Calculated properties

Re4Se3Te5 (Cm) by r2SCAN+rVV10 => N(E) within ~0.4 eV of E$_F$ 0.317 states/eV per atom
Ti$_3$HfO (Pm$\bar{3}$m) by PBEsol => calculated electronic band gap 0.00 eV
CoPt$_2$Cu$_3$ (Pmmm), +0.5% isotropic strain within the (001) plane by HSE06 => calculated electronic band gap 0.00 eV
CdHg$_4$STe$_4$ (Imm2) by PBEsol => volume 32.5 Å^3/atom
molybdenum mononitride (P6$_3$/mmc), -1% isotropic strain within the (11$\bar{2}$0) plane by r2SCAN+SOC => N(E) within ~0.2 eV of E$_F$ 0.353 states/eV per atom
TiZr3SSe7 (P3m1) by optB88-vdW => volume 24.8 Å^3/atom
Br2 Ca2 F1 H1 (No. 115) by MVS => orientationally averaged effective hole mass (harmonic average) 2.053 m0
Cd$_2$B$_2$SiO$_7$ (P$\bar{4}$2$_1$m) by r2SCAN => D$_{calc}$ 5.350 g/cm3, mean nearest-neighbour distance 1.631 Å, lattice constant a 7.084 Å, length of lattice vector c 4.781 Å, mean bond length between the Cd site and its 8 nearest neighbours 2.422 Å
Ca$_3$ZnO (Pm$\bar{3}$m), +2% (110) biaxial strain, out-of-plane dimension fixed by AM05 => N(E) within ~0.2 eV of E$_F$ 0.635 states/eV per atom, ΔE vs. the undeformed cell 6.800 meV per atom, average of the two in-plane principal stresses (tension taken as positive) 2.413 GPa
C$_{14}$H$_{14}$B$_2$N$_2$O$_{12}$Pt (P$\bar{1}$), at a pressure of 4.5 GPa by r2SCAN+D3(BJ) => maximum first-shell C–neighbour separation r$_{max}$ 1.570 Å, volumetric change -14.72 %
Ti$_3$Te$_2$Se (R32) by r2SCAN => elastic stiffness c44 96.57 GPa, ν$_{VRH}$ 0.226, isotropic aggregate V$_P$ 5.383 km/s, transverse wave speed c$_T$ in a polycrystalline solid 3.201 km/s, elastic Debye temperature θ$_D$ 389.6 K
Hg$_4$P$_6$N$_{12}$S (I$\bar{4}$3m) by GW (G0W0 from r2SCAN) => calculated minimum vertical band gap 3.451 eV
Mn$_3$FeZn$_2$Al$_2$ (Fmmm) by PBEsol+SOC => N(E) within ~0.2 eV of E$_F$ 0.586 states/eV per atom, max. atomic spin moment m$_s$ 2.548 μB, largest single-atom μ$_{orb}$ (magnitude) 0.059 μB
Cs$_2$KInCl$_4$ (Cm) by AM05 (remark: doubtful: it includes the strain energy of another functional's geometry) => formation enthalpy -1.63 eV per atom
WMo2Se6 (P-6m2) by HSEsol => calculated electronic band gap 1.45 eV
Mn$_2$Pt$_2$Ni$_5$ (C2/m) by MACE-MPA-0 (machine-learned potential) => volume 12.7 Å^3/atom